First-principles data

Calculations on L12 Fe3Ga (space group Pm-3m) with r²SCAN, from the optical spectrum yield a Drude plasma frequency of 3.69 eV.

Calculations on Hf<sub>4</sub>ZrC<sub>4</sub> (space group P-1, No. 2) with r²SCAN, from the optical spectrum yield a Drude plasma frequency of 2.59 eV.

With r²SCAN, from the optical spectrum, we obtain for Ti<sub>3</sub>CO<sub>2</sub> (space group Fddd, No. 70) a Drude plasma frequency of 3.09 eV.

With r²SCAN, from the optical spectrum, we obtain for Nb2Fe3Co (space group P63/mmc) a Drude plasma frequency of 2.80 eV.

With r²SCAN+rVV10, from the optical spectrum, we obtain for Li8Pb3 (space group R-3m) a Drude plasma frequency of 4.05 eV.

With r²SCAN, from the optical spectrum, we obtain for In3Te2 (space group R-3m) a Drude plasma frequency of 4.45 eV.

Calculations on Sr3YIr8 (space group P-4m2) with r²SCAN, from the optical spectrum yield a Drude plasma frequency of 2.27 eV.

With r²SCAN+rVV10, from the optical spectrum, we obtain for Fe<sub>3</sub>Ni<sub>2</sub> (space group P4/mmm, No. 123) a Drude plasma frequency of 6.74 eV.

With r²SCAN+rVV10, from the optical spectrum, we obtain for Ti<sub>4</sub>MnBi<sub>2</sub> (space group I4/mcm, No. 140) a Drude plasma frequency of 1.72 eV.

With r²SCAN, from the optical spectrum, we obtain for Mo<sub>5</sub>B<sub>3</sub> (space group I4/mcm, No. 140) a Drude plasma frequency of 5.67 eV.

With r²SCAN, from the optical spectrum, we obtain for Ti<sub>7</sub>TaC<sub>8</sub> (space group Fm-3m, No. 225) a Drude plasma frequency of 4.50 eV.

Calculations on Ti<sub>4</sub>GeC<sub>3</sub> MAX phase with r²SCAN, from the optical spectrum yield a Drude plasma frequency of 3.83 eV.

With r²SCAN+rVV10, from the optical spectrum, we obtain for MgNiIn<sub>4</sub> (space group Cmcm, No. 63) a Drude plasma frequency of 5.36 eV.

Calculations on Fe<sub>5</sub>Ir<sub>4</sub> (space group I4/mmm, No. 139) with r²SCAN, from the optical spectrum yield a Drude plasma frequency of 2.51 eV.

Calculations on AuZn<sub>2</sub> (space group I4/mmm, No. 139) with r²SCAN, from the optical spectrum yield a Drude plasma frequency of 8.67 eV.

With r²SCAN, from the optical spectrum, we obtain for Pt5InP (space group P4/mmm) a Drude plasma frequency of 3.48 eV.

With r²SCAN, from the optical spectrum, we obtain for SmZrSn (space group P4/nmm, No. 129) a Drude plasma frequency of 1.85 eV.

Calculations on ZrNiGa (space group P-62m) with r²SCAN, from the optical spectrum yield a Drude plasma frequency of 2.86 eV.

With r²SCAN, from the optical spectrum, we obtain for Lu<sub>5</sub>Ge<sub>3</sub> (space group P6<sub>3</sub>/mcm, No. 193) a Drude plasma frequency of 2.06 eV.

With r²SCAN, from the optical spectrum, we obtain for Nb<sub>4</sub>BeC<sub>2</sub> (space group Cmcm, No. 63) a Drude plasma frequency of 3.01 eV.

With r²SCAN+rVV10, from the optical spectrum, we obtain for ThGeTe (space group I4/mmm) a Drude plasma frequency of 3.37 eV.

With r²SCAN, from the optical spectrum, we obtain for Chevrel-phase Mo<sub>3</sub>Se<sub>4</sub> a Drude plasma frequency of 0.96 eV.

With PBEsol, from the optical spectrum, we obtain for Ta2Cr2C3 (space group R-3m) (wavelength: 555, thickness: 200) a Drude plasma frequency of 3.87 eV.

With r²SCAN, from the optical spectrum, we obtain for Bi<sub>3</sub>Se<sub>4</sub> (space group R-3m, No. 166) a Drude plasma frequency of 3.27 eV.

With r²SCAN+rVV10, from the optical spectrum, we obtain for ScHfSb (space group P4/nmm) (wavelength: 775, thickness: 10) a Drude plasma frequency of 3.44 eV.

Calculations on ThSi2-type YSi<sub>2</sub> with r²SCAN, from the optical spectrum yield a Drude plasma frequency of 5.68 eV.

With r²SCAN, from the optical spectrum, we obtain for UFeSi (space group Pnma, No. 62) a Drude plasma frequency of 2.52 eV.

Calculations on Heusler Ni<sub>2</sub>MnGe with r²SCAN, from the optical spectrum yield a Drude plasma frequency of 6.13 eV.

Calculations on CaPt<sub>6</sub>P<sub>2</sub> (space group Pa-3, No. 205) with r²SCAN, from the optical spectrum yield a Drude plasma frequency of 1.95 eV.

With PBEsol, from the optical spectrum, we obtain for Ag<sub>3</sub>ZnIn (space group P2<sub>1</sub>3, No. 198) (wavelength: 633, thickness: 10) a Drude plasma frequency of 3.67 eV.

Calculations on TaVC (space group P3m1) with r²SCAN, from the optical spectrum yield a Drude plasma frequency of 2.93 eV.

Calculations on HgBiP (space group P3m1, No. 156) with r²SCAN, from the optical spectrum yield a Drude plasma frequency of 4.36 eV.